{"compound": "Ag2HfCl6", "space_group": "P-31m", "method": "rVV10", "incompressibility [GPa]": 20}
{"compound": "CuBTeSe", "space_group": "Cc, no. 9", "method": "r2SCAN meta-GGA", "volume [Å3/atom]": 19.2}
{"compound": "Cd2Zn2Se3Te", "space_group": "Pm, no. 6", "method": "DFT (PBEsol)", "incompressibility [GPa]": 53}
{"compound": "InGaSeTe", "space_group": "P1", "method": "DFT-LDA", "calculated bandgap energy [eV]": 0.23}
{"compound": "LaNi2As2", "space_group": "I4/mmm", "method": "PET-MAD-S 1.6 (machine-learned potential)", "volume [Å3/atom]": 17.3}
{"compound": "Ca2RuIrGaSi", "space_group": "Pmm2, no. 25", "method": "r2SCAN+rVV10", "remark": "doubtful: it includes the strain energy of another functional's geometry", "E_mix (ref. Ca2Ir2GaSi and Ca2Ru2GaSi, both P4mm) [meV/atom]": -26.54}
{"compound": "Te", "space_group": "P3121", "system": "+1.5% shear strain between [0001] and [1-100]", "method": "PET-OMat-S (machine-learned potential)", "strain energy per atom [meV/atom]": 0.526, "tangential stress [GPa]": 0.334}
{"compound": "Mg2CdZn2S5", "space_group": "I-4m2", "method": "PET-OMAD-S (machine-learned potential)", "wavenumber of the lowest-lying optical phonon at the Brillouin zone centre (negative if imaginary) [cm^-1]": 52.27, "average lattice thermal conductivity at 300 K [W m⁻¹ K⁻¹]": 9.951, "κph(300 K) perpendicular to the c axis [W m⁻¹ K⁻¹]": 11.99, "isotropic average of the lattice thermal conductivity tensor at 300 K in the absence of isotopic disorder [W m⁻¹ K⁻¹]": 10.36}
{"compound": "Co2Sn2Ge", "space_group": "P-3m1, no. 164", "method": "HSE06 hybrid DFT", "remark": "without LO-TO splitting", "maximum zone-center phonon frequency (no LO-TO splitting) [cm^-1]": 197}
{"compound": "HfCu3", "space_group": "Pm-3m, no. 221", "method": "HSE06 hybrid DFT", "calculated bandgap energy [eV]": 0.00}
{"compound": "Ti2WB2", "space_group": "P4/mbm, no. 127", "method": "BEEF-vdW", "volume [Å3/atom]": 11.6}
{"compound": "BaSrBiAsO6", "space_group": "R3, no. 146", "method": "r2SCAN meta-GGA", "me* [m0]": 0.35}
{"compound": "ZrSn2Se6", "space_group": "C2/m, no. 12", "method": "r2SCAN+D3(BJ)", "incompressibility [GPa]": 31}
{"compound": "Si3Ge", "space_group": "Fm-3m, no. 225", "method": "r2SCAN+rVV10", "remark": "doubtful: the k-mesh, or the interpolation on it, may be too coarse", "density of states N(E) averaged over approximately EF ± 0.2 eV [states/eV per atom]": 0.434, "mean Fermi speed [10⁵ m/s]": 15.33}
{"compound": "Mg4GeSe5", "space_group": "I4/m, no. 87", "system": "(001) in-plane biaxial strain of +1.5%", "method": "DFT (PBEsol)", "strain energy per atom [meV/atom]": 4.153, "average in-plane normal stress (+ tensile, − compressive) [GPa]": 2.075}
{"compound": "In5AlP2As4", "space_group": "R3, no. 146", "method": "DFT (PBEsol)", "elastic stiffness coefficient c33 [GPa]": 121.9, "elastic stiffness coefficient c44 [GPa]": 24.31, "highest Gamma-point phonon wavenumber of the calculated cell [cm^-1]": 374.9, "isotropic Poisson ratio (VRH)": 0.293, "HV (empirical estimate) [GPa]": 4.474, "polycrystalline longitudinal sound velocity [km/s]": 4.459}